GW (G0W0@PBE) run on zinc-blende ZnS, (001) biaxial strain, ε = -0.8% finished: calculated bandgap = 3.39 eV; vs expt.: unstrained ZnS (sphalerite, F-43m): band gap = 3.67 eV